Calculated properties

When a neutral missing sulfur atom (next to 1 Mo and 2 Ta) in orthorhombic TaMoS2Se2 [Pmc21] (24-atom simulation cell, with respect to the elemental phases) is calculated with rVV10, the E_f is 3.17 eV.
We ran r2SCAN+rVV10 on neutral antisite tin on the selenium sublattice in hexagonal SnSSe [P63mc] (24-atom simulation cell, with respect to the elemental phases) (remark: doubtful: it includes the strain energy of another functional's geometry) and found that its E_f is 1.66 eV.
When a neutral Si vacancy (next to 6 Hf and 3 Ti) in HfTiSi [P31m] (27-atom cell, from the pure elements) is calculated with PET-MAD-S 1.6 (machine-learned potential), the E_f is 3.79 eV.
We ran r²SCAN on neutral antisite bismuth on the copper sublattice (6-fold site) in cubic Cu7BiO12 [Im-3] (40-atom simulation cell, with respect to the elemental phases) and found that its E_f is -0.69 eV.